Calculations on a Zn atom (bonded to 3 O; to 4 O without the defect; 2.14 Å from the defect) at an O vacancy (charge 0; the missing O was bonded to 1 In and 3 Zn; nearest metals In at 1.4 Å, Zn at 1.7 Å, Zn at 2.1 Å, Zn at 2.4 Å and Ga at 3.7 Å) in amorphous InGaZnO4 generated with a cooling rate of 270 K/ps with LAK on r2SCAN geometries (remark: such values missed their lab check; a learned potential made the glass) yield a quadrupole coupling C_Q of ⁶⁷Zn of 41.2 MHz.